DFT results

Compound & Case & Method & Net Bader charge on the adsorbate [e] & Work function change on adsorption [eV] & Highest harmonic wavenumber of the adsorbate [cm-1] \\
\hline
AlCl3 adsorbed on Al/Sc-terminated Al3Sc(111) precovered with 7.7 Br per nm² & 1.16 nm² cell & rev-vdW-DF2 & -0.03 & 0.91 & 556 \\